DFT results

| Compound | Symmetry | System | Theory | Remark | Result |
|---|---|---|---|---|---|
| β′-molybdic anhydride | - | Hf replacing Mo (Hf_Mo) (site 2 of 2), substitution level 1/8 | WC | - | net spin moment of the cell 2 μB; largest spin moment on one atom 0.642 μB |
| CoPtCuAl5 | No. 99 | - | DFT (PBEsol) | - | net moment 0.02 μB per atom |
| TaMnFeSn | No. 216 | (110) face, 6.4 Å thick film | r²SCAN+rVV10 | - | theoretical band gap 0.00 eV |
| Pb2Cd2SnSe5 | No. 12 | neutral Cd vacancy (V_Cd), supercell size: 30 atoms | hybrid DFT (HSE06) | - | theoretical gap between filled and empty levels 0.323 eV |
| ordered PbS0.4Se0.4Te0.2 | No. 8 | neutral Se vacancy (V_Se) (site 2 of 2), 30-atom cell, chemical potentials of the pure elements | DFT (PBEsol) | - | defect formation energy 2.12 eV |
| KSbSSe | No. 8 | - | DFT (r2SCAN) | doubtful | hole mass (harmonic mean over directions) 1.378 m_e |
| alpha-trizinc diphosphide | - | W replacing Zn (W_Zn) (site 1 of 3), substitution level 1/24 | DFT (r2SCAN) | - | theoretical gap between filled and empty levels 0.000 eV |
| GeSi11 | No. 21 | Bi replacing Ge (Bi_Ge), substitution level 1/4 | r²SCAN+rVV10 | doubtful: it includes the strain energy of another functional's geometry | substitution energy 1.66 eV |
| Fe3Ir | Pmmn | (100) surface, 4.0 Å film | MS-PBEl | - | work function 4.85 eV |
| CaSn2S3 | I4/mmm | (110) surface, 8.6 Å film | r²SCAN+SOC | doubtful: the reference from which the result counts may be unsound | surface energy 0.34 J/m² |
| MnCoGe | No. 157 | neutral Ge vacancy (V_Ge) (next to 3 Co and 6 Mn), supercell size: 27 atoms | DFT (PBEsol) | - | mean outward shift of the defect site's first shell of neighbours -0.165 Å; largest shift of a host atom 0.357 Å |
| Si2CSn | No. 40 | - | r²SCAN-L | - | volume 17.3 Å³ per atom |
| Hf3TiSe8 | P-3m1 | neutral Ti interstitial, 36-atom cell | DFT (LDA) | - | theoretical gap between filled and empty levels 0.000 eV |
| Ti5Al2CN2 | No. 166 | neutral Ti vacancy (V_Ti) (next to 3 N), supercell size: 40 atoms | HSE03 | - | density of states within about 0.4 eV of the Fermi level 0.345 states/eV per atom |
| Zr4O | Pm-3m | neutral Zr vacancy (14-fold site), 40-atom cell, O-rich | hybrid DFT (HSE06) | doubtful: it includes the strain energy of another functional's geometry | defect formation energy 1.45 eV |
| double perovskite Sr2LuBiO6 | - | - | optB88-vdW | - | theoretical smallest direct gap 2.305 eV |